Calculated properties

r2SCAN predicts that CoRh4 (I4/m) has a theoretical density of 11.72 g/cc, an average distance from each atom to its closest neighbor of 2.631 Å, a cell parameter a of 5.934 Å, a unit-cell edge length c of 3.787 Å and a mean Co-site bond distance (CN = 12) of 2.655 Å.